Calculated properties

* Ru(0001) with a quarter monolayer of atomic oxygen adsorbed at hcp hollows in a (2×2) arrangement, surface Ru atom (bonded to H and 9 Ru; 1.2 Å below the adsorbate-free surface's top heavy atom) beside the adsorbed product of the step SiMe3(NMe2) → SiMe3* + NMe2*, at a coverage of 0.99/nm²: r²SCAN+rVV10 (remark: the product may have lower forms) bond distance R(Ru–H) 1.96 Å, Ru-Ru bond length (min) 2.54 Å, maximum Ru–Ru bond length 2.73 Å
* bare, unpassivated (110) RuAl, surface Ru atom (bonded to H, 6 Al and 4 Ru; level with the adsorbate-free surface's top heavy atom; one of 2 alike) beside reacted Pt(MeCp)Me3 (split into C8H12Pt (on Al and Ru), CH3 (on Al and Ru) and H (on Ru)), at a coverage of 1.00/nm²: r²SCAN+rVV10 (remark: other products may be lower) bond distance R(Ru–H) 1.74 Å, minimum Ru–Al bond length 2.54 Å, maximum Ru–Al bond length 2.68 Å, Ru-Ru bond length (min) 2.86 Å, maximum Ru–Ru bond length 3.03 Å